Compound	Case	Functional	Remark	NQCC C_Q for ¹⁷O [MHz]
amorphous InGaZnO4 with a low mass density of 5.24 g cm⁻³	O atom (bonded to 1 In, 1 Ga and 1 Zn; 3.82 Å from the defect) at interstitial H (charge -1; as a hydroxyl; nearest metals Ga at 2.3 Å, Zn at 2.6 Å, Ga at 2.7 Å, Ga at 3.0 Å and In at 3.6 Å)	HSE06 on r2SCAN geometries	such values missed their lab check; a learned potential made the glass; metals trap two of the electrons, and in HSE06 such forms are almost never as stable as charge +1; the sign means little, as η is near 1	4.64